{"formula": "ditantalum nitride (Ta2N)", "sg": "P-3m1, #164", "case": "free-standing (0001) nanofilm (thickness 2.45 nm), 15-atomic-layer slab, both surfaces Ta-terminated, unrelaxed spacing of 1.26 Å to the subsurface N layer, T = 300 K, transport along [1-100]", "xc": "RPBE on rescaled r2SCAN geometries", "remark": "not checked against measurements", "ballistic conductance per unit width [G₀/nm]": 16.6, "ballistic conductance per unit area [×10¹⁵ S/m²]": 0.522, "ballistic G/A as a fraction of the bulk value": 0.765, "electrical conductivity normalized to the bulk value for the same constant relaxation time": 0.636}
{"formula": "tantalum nitride (TaN)", "sg": "P-6m2, #187", "case": "free-standing (0001) nanofilm (thickness 0.72 nm), 5-atomic-layer slab, Ta termination on both surfaces, ordered H overlayer adsorbed on the upper one at a coverage of 6.7 atoms/nm², 300 K, current ∥ [1-100]", "xc": "RPBE on rescaled r2SCAN geometries", "remark": "not checked against measurements; functionals differ widely on its moments", "ballistic electrical conductance per unit width with a rigid -0.2 eV shift of the Fermi level [G₀/nm]": 6.49, "ballistic electrical conductance per unit width with a rigid -0.1 eV shift of the Fermi level [G₀/nm]": 5.66, "ballistic electrical conductance per unit width with a rigid +0.1 eV shift of the Fermi level [G₀/nm]": 3.82, "ballistic electrical conductance per unit width with a rigid +0.2 eV shift of the Fermi level [G₀/nm]": 3.23}
{"formula": "niobium arsenide (NbAs)", "sg": "I41md, #109", "case": "free-standing (112) nanofilm (thickness 0.68 nm), 6 atomic layers thick, different top and bottom surfaces, ordered adsorption of N (3.2 atoms/nm²) on the Nb-terminated top only, conduction along [11-1] at 300 K", "xc": "r2SCAN", "remark": "not checked against measurements; magnetic here, unlike the bulk, perhaps spuriously; functionals differ widely on its moments; very sensitive to the Fermi level", "ballistic electrical conductance per unit width with a rigid -0.2 eV shift of the Fermi level [G₀/nm]": 1.82, "ballistic electrical conductance per unit width with a rigid -0.1 eV shift of the Fermi level [G₀/nm]": 1.65, "ballistic electrical conductance per unit width with a rigid +0.1 eV shift of the Fermi level [G₀/nm]": 1.44, "ballistic electrical conductance per unit width with a rigid +0.2 eV shift of the Fermi level [G₀/nm]": 2.03}
{"formula": "rhenium (Re)", "sg": "P63/mmc, #194", "case": "free-standing (10-10) nanofilm (thickness 1.19 nm), conduction along [1-210] at 300 K, 10 layers of atoms, each face ending in Re and cut 0.80 Å above the layer beneath", "xc": "RPBE on rescaled r2SCAN geometries", "remark": "not checked against measurements", "ballistic electrical conductance per unit width with a rigid -0.2 eV shift of the Fermi level [G₀/nm]": 18.7, "ballistic electrical conductance per unit width with a rigid -0.1 eV shift of the Fermi level [G₀/nm]": 18.7, "ballistic electrical conductance per unit width with a rigid +0.1 eV shift of the Fermi level [G₀/nm]": 16.5, "ballistic electrical conductance per unit width with a rigid +0.2 eV shift of the Fermi level [G₀/nm]": 16.8}
{"formula": "scandium trialuminide (Al3Sc)", "sg": "Pm-3m, #221", "case": "free-standing (110) nanofilm (thickness 1.3 nm), 9-atomic-layer slab, Al termination on both surfaces, ordered Cl overlayer adsorbed on the upper one at a coverage of 4.2 atoms/nm², 300 K, current ∥ [1-10]", "xc": "r2SCAN", "remark": "not checked against measurements", "ballistic conductance per unit width [G₀/nm]": 8.13, "ballistic conductance per unit area [×10¹⁵ S/m²]": 0.484, "ballistic G/A as a fraction of the bulk value": 0.848, "electrical conductivity normalized to the bulk value for the same constant relaxation time": 0.508, "ballistic conductance ratio G/G_clean (same crystallographic direction)": 1.12}
{"formula": "cobalt monosilicide (CoSi)", "sg": "P213, #198", "case": "free-standing (111) nanofilm (thickness 0.76 nm), 12-layer film with dissimilar terminations: Co on top, cut 0.71 Å above the Si layer below it, 3 N/nm² ordered on the top surface, at 300 K with current in the [10-1] direction", "xc": "PBEsol on rescaled r2SCAN geometries", "remark": "not checked against measurements; functionals differ widely on its moments", "ballistic conductance per unit width [G₀/nm]": 2.60, "ballistic conductance per unit area [×10¹⁵ S/m²]": 0.265, "ballistic G/A as a fraction of the bulk value": 3.48, "electrical conductivity normalized to the bulk value for the same constant relaxation time": 2.46, "G↑/(G↑ + G↓) in the ballistic limit (↑ = majority spin) [%]": 59, "ballistic conductance ratio G/G_clean (same crystallographic direction)": 0.943}